Calculated properties

| crystal | space group | system | method | remark | result |
|---|---|---|---|---|---|
| rhombohedral Ge1 I3 | R-3 | - | rev-vdW-DF2 | - | hole mass (harmonic mean over directions) 1.166 m_e |
| triclinic C12H12N2Te2 | P-1 | at 4 GPa | DFT (LDA) | - | hole mass (harmonic mean over directions) 0.753 m_e |
| tetragonal Au1 Cu1 Li8 | I41/a | +1% biaxial strain in the (001) plane | HSE12s | - | computed band gap 0.00 eV |
| CaIn2Sb | P4/mmm | on the lattice of CaIn2Bi | hybrid DFT (HSE06) | doubtful | mean Fermi velocity 7.443 10⁵ m/s |
| CrNi6Sn | P4/mmm | +2% uniaxial strain along [001] | DFT (LDA) | - | density of states within about 0.2 eV of the Fermi level 0.924 states/eV per atom; spin polarisation near the Fermi level 61.06 %; largest spin moment on one atom 1.459 μB |
| orthorhombic N3 Nb3 Ti1 | Immm | - | r2SCAN+rVV10 | - | volume 11.5 Å³/atom |
| tetragonal Fe5 Ga4 Mn1 | P4/mmm | - | DFT (PBEsol) | - | lattice constant a 2.831 Å; lattice constant c 14.24 Å; density 8.921 g/cm³; mean distance to the nearest neighbour 2.448 Å |
| NbMoC2 | P-6m2 | - | HSEsol | - | elastic constant C13 157.2 GPa; elastic constant C33 899.5 GPa; elastic constant C44 160.9 GPa; Poisson's ratio (Hill average) 0.276; longitudinal speed of sound in a polycrystal 8.458 km/s; transverse speed of sound in a polycrystal 4.707 km/s |